Simulation summary

According to r2SCAN, Y8RuIn2 [C2/m] has a closest Y–Ru contact distance of 2.72 Å and a closest Y–In contact distance of 3.14 Å.

According to r2SCAN+rVV10, C$_{11}$H$_{13}$ClN$_2$O [P$\bar{1}$] has a closest H–Cl contact distance of 1.92 Å.

According to r2SCAN+U+rVV10, Ag$_2$Cl$_6$TlV [P1] has a closest V–Cl contact distance of 2.37 Å, a closest Ag–Cl contact distance of 2.64 Å and a closest Tl–Cl contact distance of 3.02 Å.

At the r2SCAN level, Bi$_2$CaNpO$_8$ [Cmmm] shows a closest Np–O contact distance of 2.02 Å, a closest Bi–O contact distance of 2.17 Å and a closest Ca–O contact distance of 2.30 Å.

At the r2SCAN level, Hf$_4$MoPd [P4/mmm] shows a closest Hf–Mo contact distance of 2.84 Å and a closest Hf–Pd contact distance of 2.88 Å.

According to r2SCAN, Ag$_4$InSn [F$\bar{4}$3m] has a nearest-neighbour spacing d(Ag–Ag) of 2.77 Å, a closest Ag–In contact distance of 3.26 Å and a closest Ag–Sn contact distance of 3.26 Å.

According to r2SCAN, NbNi6Zn5 [P2/m] has a closest Ni–Zn contact distance of 2.48 Å and a closest Nb–Ni contact distance of 2.53 Å.

According to r2SCAN+rVV10, C20H12N4S2Se2 [P21/c] has a closest C–H contact distance of 1.08 Å, a closest C–N contact distance of 1.32 Å, a nearest-neighbour spacing d(C–C) of 1.37 Å, a closest C–S contact distance of 1.71 Å and a closest N–Se contact distance of 1.79 Å.

According to r2SCAN, Ag$_2$Au$_4$MgSr [R$\bar{3}$m] has a closest Mg–Au contact distance of 2.66 Å, a closest Ag–Au contact distance of 2.79 Å and a closest Sr–Au contact distance of 3.21 Å.

At the r2SCAN level, B$_4$LaNb [P6/mmm] shows a nearest-neighbour spacing d(B–B) of 1.82 Å, a closest Nb–B contact distance of 2.46 Å and a closest La–B contact distance of 2.90 Å.

According to r2SCAN, Li2Ba3Si2 [Pbcm] has a closest Li–Si contact distance of 2.78 Å and a closest Ba–Si contact distance of 3.32 Å.

According to r2SCAN, Ir2Zn2B [P4/mbm] has a closest Ir–B contact distance of 2.12 Å and a nearest-neighbour spacing d(Zn–Zn) of 2.48 Å.

According to r2SCAN, As$_2$Sb$_2$TiZr$_3$ [P3m1] has a closest Ti–As contact distance of 2.57 Å, a closest Zr–As contact distance of 2.68 Å, a closest Ti–Sb contact distance of 2.85 Å and a closest Zr–Sb contact distance of 2.96 Å.

At the r2SCAN level, BaP$_2$Pd$_4$Sn [P4/mmm] shows a closest Pd–P contact distance of 2.36 Å, a closest Pd–Sn contact distance of 2.73 Å and a closest Ba–P contact distance of 3.46 Å.

According to r2SCAN, Co$_3$Rh$_3$W$_2$ [Pm] has a closest W–Co contact distance of 2.55 Å, a nearest-neighbour spacing d(Co–Co) of 2.57 Å, a closest W–Rh contact distance of 2.57 Å and a closest Co–Rh contact distance of 2.58 Å.

According to r2SCAN, AlNScTi$_2$ [P4/mmm] has a closest Ti–N contact distance of 2.07 Å, a closest Sc–N contact distance of 2.17 Å and a closest Sc–Al contact distance of 2.92 Å.

At the r2SCAN level, La2Pd3AlGe4 [P-4m2] shows a closest Pd–Ge contact distance of 2.49 Å, a closest Al–Ge contact distance of 2.61 Å and a closest La–Pd contact distance of 3.27 Å.

According to r2SCAN, BaMg$_{13}$ [Fm$\bar{3}$c] has a nearest-neighbour spacing d(Mg–Mg) of 3.04 Å and a closest Ba–Mg contact distance of 4.17 Å.

According to r2SCAN, PtIn [C2/m] has a closest Pt–In contact distance of 2.66 Å.

According to r2SCAN, LaRu2Sb2 [I4/mmm] has a closest Ru–Sb contact distance of 2.58 Å and a closest La–Sb contact distance of 3.48 Å.

According to r2SCAN, Rh12Ir3Pt [P4/mmm] has a closest Rh–Ir contact distance of 2.67 Å, a nearest-neighbour spacing d(Rh–Rh) of 2.68 Å and a closest Rh–Pt contact distance of 2.70 Å.

At the r2SCAN level, Ca$_2$O$_6$ScTa [P2$_1$/c] shows a closest Ta–O contact distance of 1.99 Å, a closest Sc–O contact distance of 2.10 Å and a closest Ca–O contact distance of 2.33 Å.

At the r2SCAN level, CeU4CN4 [R-3m] shows a closest U–N contact distance of 2.42 Å, a closest U–C contact distance of 2.49 Å and a closest Ce–N contact distance of 2.55 Å.

At the r2SCAN level, F$_6$KSe [R$\bar{3}$m] shows a closest Se–F contact distance of 1.83 Å and a closest K–F contact distance of 2.87 Å.

At the r2SCAN+rVV10 level, K2NaSbCl6 [P21/c] shows a closest Sb–Cl contact distance of 2.65 Å, a closest Na–Cl contact distance of 2.73 Å and a closest K–Cl contact distance of 3.10 Å.

According to r2SCAN, Al$_8$TiZr$_3$ [R3m] has a nearest-neighbour spacing d(Al–Al) of 2.61 Å, a closest Zr–Al contact distance of 3.05 Å and a closest Ti–Al contact distance of 3.07 Å.

At the r2SCAN level, GaGeIr$_2$La [P4/nmm] shows a closest Ir–Ge contact distance of 2.49 Å, a closest Ir–Ga contact distance of 2.55 Å and a closest La–Ir contact distance of 3.21 Å.

According to r2SCAN+rVV10, Cs4NaNp3Se8 [R-3m] has a closest Np–Se contact distance of 2.86 Å, a closest Na–Se contact distance of 3.02 Å and a closest Cs–Se contact distance of 3.51 Å.

At the r2SCAN level, Au$_2$Mg$_5$ [C2/c] shows a closest Mg–Au contact distance of 2.70 Å.

At the r2SCAN level, As$_4$CuPdSr$_2$ [Amm2] shows a closest Cu–As contact distance of 2.44 Å, a closest Pd–As contact distance of 2.52 Å and a closest Sr–As contact distance of 3.23 Å.

At the r2SCAN level, Sc2InSb [I-4m2] shows a closest Sc–In contact distance of 2.98 Å and a closest Sc–Sb contact distance of 2.98 Å.

According to r2SCAN+rVV10, AgBaPdSb$_2$ [I$\bar{4}$m2] has a closest Ag–Sb contact distance of 2.75 Å, a closest Pd–Sb contact distance of 2.75 Å and a closest Ba–Sb contact distance of 3.65 Å.